Computed values

The reaction Cd* + 2 F* + CH3OH(g) → Cd vacancy + CdF(OCH3)(g) + HF(g) at a top Cd atom (originally bonded to 7 F) on (111) facet of CdF<sub>2</sub> (1.50 nm^2 surface supercell) was studied in HSE06-D3(BJ)//r2SCAN+rVV10 (remark: r2SCAN+rVV10 missed its lab check on which materials etch), where its overall reaction energy per atom removed equals 4.60 eV.

Within r2SCAN on r2SCAN+rVV10 geometries, a freestanding (100)-oriented ZrO<sub>2</sub> thin film 6 cation layers thick, cut from the ferroelectric orthorhombic Pca2_1 phase (P along c, 1×2 supercell, clean faces, 1 Ce_Zr per 51 Å² cell, dopants in the subsurface cation layer) (remark: not checked against measurements) is found to have a solution energy (taking up fluorite CeO2 and giving off monoclinic ZrO2) of 0.525 eV per Ce and a change on doping in the vacuum-level step (face near the dopants minus far face) of -0.06 eV.

Within r2SCAN meta-GGA, a substitutional Mn impurity at the Mg site (Mn<sub>Mg</sub>) in rocksalt MgO (net spin moment: 3 μB for charge +2, 4 μB for charge +1) is found to have a mass-weighted displacement ΔQ between the charge states (+2/+1) of 1.57 amu^½ Å and a largest displacement of an atom between the charge states (+2/+1) of 0.23 Å.

Within r2SCAN meta-GGA, the Al–Si complex (Al<sub>Ge</sub>–Si<sub>Ge</sub>) in alpha-quartz GeO<sub>2</sub> (charge -1, C1 symmetry, local vibrational mode: the 5th highest of 11, in a phonon gap) is found to have a share of the mode's kinetic energy (on the defect's Si) of 0.36, a share of the mode's kinetic energy (on an O 1.64 Å from the defect's Si, the highest in share of 3 such) of 0.23, a share of the mode's kinetic energy (on an O 1.64 Å from the defect's Si, the 2nd highest in share of 3 such) of 0.10, a share of the mode's kinetic energy (on an O 1.64 Å from the defect's Si, the 3rd highest in share of 3 such) of 0.09, a share of the mode's kinetic energy (on a nearby Ge) of 0.08 and a share of the mode's kinetic energy (on an O 1.59 Å from the defect's Si) of 0.02.

a wurtzite AlN(0001) film sandwiched between two Al(111) electrodes under short-circuit boundary conditions (8 cation planes thick, fcc Al strained to fit the film, abrupt single-domain model, polarized from bottom to top, with one N vacancy in the layer of cation plane 4 from the bottom, one per 58 Å², neutral cell, planes counted from the interface that the polarization points away from) was studied in r2SCAN+rVV10 (remark: not checked against measurements; an electrode reconstructed), where its defect-induced band shift relative to the Fermi level in cation plane 7 equals -0.38 eV and its defect-induced band shift relative to the Fermi level in cation plane 8 equals -0.09 eV.

An O atom (bonded to 3 Ga; 3.59 Å from the defect) at an O vacancy holding one H (charge -1; as H on metal; the missing O was bonded to 3 Ga; nearest metals Ga at 1.5 Å, Ga at 1.5 Å, Ga at 1.8 Å, Ga at 3.3 Å and Ga at 3.5 Å) in amorphous Ga-Zn oxide (Ga:Zn = 5:1) was studied in LAK on r2SCAN geometries (remark: such values missed their lab check; a learned potential made the glass; metals trap two of the electrons), where its quadrupole coupling C_Q of ¹⁷O equals 4.33 MHz.

Within r2SCAN+rVV10, the band of the antisymmetric Ge-O stretch of OH bonded to Ge (one mode per cell) at the reacting site after the step Ge-O-H* + HfCl4 → Ge-O-HfCl3* + HCl (earlier: GeCl4 binds at O-H and loses Cl as HCl, then H2O replaces the grafted group's Cl with OH, releasing HCl (three times)) on α-cristobalite SiO<sub>2</sub>(101) surface with 4.9 single silanol groups per nm² (supercell cross-section 1.6 nm²) (remark: the product may have lower forms) is found to have a mean length of the stretching bonds of 1.742 Å, a Cartesian force constant between the bond's two atoms (along the bond) of 24.8 eV/Å² and a share of the named motion in the band of 56 %.

An O atom (bonded to Mo, and to Hf of the surface) of intact adsorbed MoO2Cl2 on hydroxylated monoclinic HfO2(-111), with 2.3 terminal OH, 2.3 bridging OH and 2.3 H2O per nm² (coverage 0.76 per nm²) was studied in r2SCAN+rVV10 (remark: a bond of the surface opens), where its bond length O-Mo equals 1.77 Å, its bond length O-Hf (to the surface) equals 2.20 Å and its height above the adsorbate-free surface's top heavy atom equals 0.2 Å.

Within r2SCAN+rVV10 on rescaled r2SCAN geometries, a He interstitial defect (He<sub>i</sub>) in TiAl<sub>3</sub> (space group #139) (preferred site, He with 1 Ti and 4 Al as neighbors, referenced to gas-phase He) (remark: not checked against measurements) is found to have a solution energy (without zero-point energy) of 3.48 eV and a solution energy (with zero-point energy from r2SCAN) of 3.59 eV.

Within RPBE on r2SCAN geometries, a recoiling O atom in Si2N2O (sinoite structure, axes c < b < a, bonded to 2 Si, 200-atom cell at 0 K, kicked along [-0.18 0.26 1], 61° from pointing at a bonded neighbour, on a line that passes 1.3 Å from the N atom 2.5 Å ahead, one trajectory after a recoil of 18.8 eV) (remark: not checked against measurements) is found to have an energy stored in the relaxed damage of 7.21 eV.

A substitutional Ti impurity at the Nb site (Ti<sub>Nb</sub>) in NbC (space group #225) was studied in optB86b-vdW on r2SCAN geometries (remark: not checked against measurements), where its solution energy (against bulk Ti and bulk Nb) equals -0.86 eV.

Within r2SCAN ΔSCF on r2SCAN+rVV10 geometries, a surface O atom (bonded to 3 Ti, and to Ti of the adsorbate; 1.2 Å below the adsorbate-free surface's top heavy atom) beside the adsorbed product of the step TiCl4 → TiCl3* + Cl* on clean rutile TiO<sub>2</sub>(110) (adsorption density 0.87 nm⁻²) (remark: its lab check passed, but had no case like this; the product may have lower forms) is found to have a core-level O 1s binding energy (from the vacuum level of the adsorbate-free surface, calibrated to one measured line) of 536.15 eV, a core-level O 1s binding-energy shift (relative to the substrate's own line) of 0.09 eV, an initial-state part of the O 1s shift (relative to the substrate's own line) of 0.02 eV and a final-state (screening) part of the O 1s shift (relative to the substrate's own line) of 0.07 eV.

the reaction Al(C<sub>2</sub>H<sub>5</sub>)Br* → Al(C<sub>2</sub>H<sub>5</sub>)* + Br* on Al-terminated D023-ZrAl<sub>3</sub>(110) was studied in r2SCAN+rVV10//rev-vdW-DF2 (remark: the same calculation in rev-vdW-DF2 missed its lab check), where its activation barrier from the adsorbed reactant equals 0.09 eV.

Within HISS, Pt on Si's site next to S on Si's site in diamond cubic Si (space group Fd-3m) (net spin 1 μB at charge -1 and 0 μB at charge -2, in a metastable form at charge -1) (remark: it has rearranged away from the named sites; one charge is never the lowest (negative U); such values missed their lab check) is found to have an emission width at 0 K (electron capture at charge -1) of 0.15 eV and an emission width at 0 K (hole capture at charge -2) of 0.06 eV.

As on a Si site at the Si-terminated NiSi<sub>2</sub>(111)/Ti-terminated TiN(111) coincidence interface (area per solute 0.88 nm², supercell with 7:12 surface cells, rotation angle 10.9°, in-plane strains in TiN of -2.8% and -2.8%) was studied in GGA-PBEsol (remark: the same calculation in r2SCAN missed its lab check; an idealized interface, with no sites tried inside the TiN; the conductor would break within itself first), where its Rice-Wang change in the work of separation per solute atom (negative if embrittling) (solute on the NiSi2 fracture surface) equals -0.38 eV.

the second intermediate in the aqueous oxidation of the Ge-Ge bond of Ge(OH)3-GeH3 (a cluster model of germanium) by peracetic acid with HF (3 further explicit waters, etchant at 1 mol/L, its parts already together, multistep oxidation; at this point: adduct) was studied in ωB97M-V/SMD//B3LYP-D4, where its Ge-Ge Wiberg bond order (bond to the leaving group) equals 0.90, its intrinsic atomic orbital charge on the central Ge equals 1.37 e, its intrinsic atomic orbital charge on the leaving Ge equals 0.29 e and its Ge-F Wiberg bond order (new bond) equals 0.60.